With LDA, we obtain for orthorhombic iron(II) disulfide (+1.5% uniaxial strain along [001]) an E_strain of 2.750 meV/atom and a uniaxial tensile stress (negative in compression) of 4.514 GPa.

With PET-OMAD-S (machine-learned potential), we obtain for InBN2 in P-4m2 (-0.5% biaxial strain in the (001) plane) an E_strain of 0.568 meV/atom and a direction-averaged in-plane stress σ_ip (positive for tension) of -1.846 GPa.

With PBE, we obtain for full-Heusler LiPd2Ge (-3% uniaxial strain along [001]) (remark: doubtful) an E_strain of 0.105 meV/atom.

With RPBE, we obtain for rhombohedral germanium telluride (+2% biaxial strain in the (11-20) plane) an E_strain of 3.661 meV/atom and a direction-averaged in-plane stress σ_ip (positive for tension) of 0.961 GPa.

With GFN1-xTB (tight binding), we obtain for beta1-trinickel silicide (-0.8% uniaxial strain along [111]) an E_strain of 0.025 meV/atom and a uniaxial tensile stress (negative in compression) of -0.405 GPa.

Calculations on zincblende aluminum arsenide (+0.8% uniaxial strain along [001]) with GFN1-xTB (tight binding) yield an E_strain of 0.187 meV/atom and a uniaxial tensile stress (negative in compression) of 0.376 GPa.

Calculations on ordered Si0.5Ge0.5 in P-6m2 (+1.2% biaxial strain in the (0001) plane) with r2SCAN yield an E_strain of 3.847 meV/atom and a direction-averaged in-plane stress σ_ip (positive for tension) of 2.492 GPa.

With PET-OMat-S+D3(BJ) (machine-learned potential), we obtain for zincblende indium phosphide in F-43m (-0.75% biaxial strain in the (001) plane) an E_strain of 0.779 meV/atom and a direction-averaged in-plane stress σ_ip (positive for tension) of -0.640 GPa.

With LDA, we obtain for ordered Mg0.5Zn0.5O in P4/mmm (+2.4% biaxial strain in the (110) plane) an E_strain of 9.364 meV/atom and a direction-averaged in-plane stress σ_ip (positive for tension) of 6.283 GPa.

Calculations on B2 MgAg in Pm-3m (+2.4% biaxial strain in the (110) plane, other dimensions held) with EAM (force field) yield an E_strain of 11.33 meV/atom and a direction-averaged in-plane stress σ_ip (positive for tension) of 3.578 GPa.

With PET-MAD-S 1.6 (machine-learned potential), we obtain for fluorite cadmium fluoride in Fm-3m (-3% uniaxial strain along [001], other dimensions held) an E_strain of 7.320 meV/atom and a uniaxial tensile stress (negative in compression) of -6.185 GPa.

Calculations on cubic barium fluoride (-1% biaxial strain in the (111) plane) with RPBE yield an E_strain of 1.072 meV/atom and a direction-averaged in-plane stress σ_ip (positive for tension) of -0.837 GPa.

Calculations on wurtzite gallium nitride (-1.5% biaxial strain in the (0001) plane) with Tersoff (force field) yield an E_strain of 6.898 meV/atom and a direction-averaged in-plane stress σ_ip (positive for tension) of -6.581 GPa.

With PET-OMat-S (machine-learned potential), we obtain for Li2O in Fm-3m (+1.2% biaxial strain in the (111) plane) an E_strain of 1.328 meV/atom and a direction-averaged in-plane stress σ_ip (positive for tension) of 2.090 GPa.

With SevenNet-0 (machine-learned potential), we obtain for IrO2 in P42/mnm (+2.4% biaxial strain in the (001) plane) an E_strain of 9.497 meV/atom and a direction-averaged in-plane stress σ_ip (positive for tension) of 5.981 GPa.

With PET-MAD-S 1.6 (machine-learned potential), we obtain for delafossite ScCuO2 in R-3m (+1% biaxial strain in the (10-10) plane) an E_strain of 2.623 meV/atom and a direction-averaged in-plane stress σ_ip (positive for tension) of 3.307 GPa.

Calculations on Nb3Sb (niobium antimonide) in Pm-3n (-1.2% uniaxial strain along [001]) with PBE yield an E_strain of 2.268 meV/atom and a uniaxial tensile stress (negative in compression) of -3.221 GPa.

With RPBE, we obtain for zinc oxide in F-43m (+4.5% biaxial strain in the (111) plane) an E_strain of 33.44 meV/atom and a direction-averaged in-plane stress σ_ip (positive for tension) of 9.020 GPa.

Calculations on magnesium oxide in Fm-3m (-3.6% biaxial strain in the (111) plane, other dimensions held) with SevenNet-0+D3(BJ) (machine-learned potential) yield an E_strain of 33.52 meV/atom and a direction-averaged in-plane stress σ_ip (positive for tension) of -18.37 GPa.

Calculations on rocksalt strontium selenide in Fm-3m (+1.5% biaxial strain in the (001) plane) with r2SCAN yield an E_strain of 4.271 meV/atom and a direction-averaged in-plane stress σ_ip (positive for tension) of 1.561 GPa.

With MACE-MPA-0 (machine-learned potential), we obtain for fcc copper (-2.4% biaxial strain in the (001) plane, other dimensions held) an E_strain of 12.59 meV/atom and a direction-averaged in-plane stress σ_ip (positive for tension) of -7.398 GPa.

With PBEsol, we obtain for AlB2N3 in I-4m2 (-0.5% biaxial strain in the (100) plane) an E_strain of 0.930 meV/atom and a direction-averaged in-plane stress σ_ip (positive for tension) of -3.966 GPa.

With LDA, we obtain for TiSiC2 in P-4m2 (-1.6% biaxial strain in the (110) plane) an E_strain of 3.678 meV/atom and a direction-averaged in-plane stress σ_ip (positive for tension) of -3.333 GPa.

With PET-OMat-S (machine-learned potential), we obtain for ordered Ga0.5Al0.5N in R-3m (+2% biaxial strain in the (11-20) plane) an E_strain of 11.80 meV/atom and a direction-averaged in-plane stress σ_ip (positive for tension) of 10.23 GPa.